DFT-PBEsol gives the (11-20) surface plane of rhombohedral InGa4N2As3 [R3m] (film thickness 3.7 Å) an electron affinity of 3.7 eV. SOGGA predicts that the (100) surface plane of orthorhombic CaInClBr2 [Cmcm] (film thickness 8.5 Å) has an electron affinity of 2.9 eV. hybrid DFT (HSE06) predicts that the (11-20) surface plane of trigonal SrCoAsO6 [P312] (film thickness 9.7 Å) has an electron affinity of 6.0 eV. r2SCAN+rVV10 predicts that the (110) surface of BaO6Br2 [C2/c] (12.3 Å film) has an electron affinity of 2.1 eV.